Task: estimate the PET-OMat-S (machine-learned potential) result for BaBi2 [Cmcm, orthorhombic] (remark: without LO-TO splitting).
Answer: highest phonon wavenumber at q = 0 (without LO–TO splitting) 105 cm^-1

Task: estimate the PET-OMat-S+D3(BJ) (machine-learned potential) result for BiSbSeTe2 [R3m, rhombohedral] ((0001) biaxial strain, ε = +3.6%) (remark: without LO-TO splitting).
Answer: highest phonon wavenumber at q = 0 (without LO–TO splitting) 159 cm^-1

Q: What does PET-OMAD-S (machine-learned potential) give for Ti3CN2 [P-3m1, trigonal] (remark: without LO-TO splitting)?
A: The highest phonon wavenumber at q = 0 (without LO–TO splitting) is 678 cm^-1.

Q: What does LDA give for SrCaHf2O6 [I-42m, tetragonal] (remark: without LO-TO splitting)?
A: The highest phonon wavenumber at q = 0 (without LO–TO splitting) is 844 cm^-1.